compound, symmetry, system, functional, remark, calculated band gap [eV]
ZrTi3Re8, P3m1, +4.5% [11-20]/[1-100] shear strain, PBEsol, -, 0.00
NbAsP, Cm, at p = 12 GPa, PBEsol, -, 0.00
NaLa2FeO6, R-3, -, HSE06, -, 2.55
CaMg2Bi2, P-3m1, +0.5% biaxial strain parallel to (0001), HSE06@PBE, -, 1.10
GaAl5As6, Pmm2, +2% uniaxial strain along [010], PBE, -, 1.34
ScAlBN3, Cmcm, -, rev-vdW-DF2, doubtful: the gap is so narrow that the bands may be crossed or inverted, 0.07
IrNiSi2, Pmn21, -, PBE, -, 0.00
Sb2SeTe2, -, "sheet, +1% uniaxial strain along a shortest lattice vector, other dimensions held", PBE+D3(BJ)+SOC, -, 0.49